Computed values

According to r2SCAN ΔSCF on r2SCAN+rVV10 geometries, an O atom (bonded to C) of intact adsorbed CO on amino-functionalized (001) facet of monoclinic-phase HfO$_{2}$, carrying 3.8 NH$_{2}$ bridges and 3.8 OH bridges per nm² (coverage 0.95 per nm²) (remark: its lab check passed, but had no case like this; the surface is metastable, as it has a lower form; less sure, as electrons probably drifted into a level that the hole pulls down) has an O 1s core-level binding energy (CLBE, from the surface's pre-adsorption vacuum level, aligned to one measured peak) of 539.73 eV, a binding energy offset of the oxygen 1s photoemission peak from the substrate's own peak of 5.02 eV and an O 1s XPS shift due to final-state effects, measured from the substrate's own peak of 1.09 eV.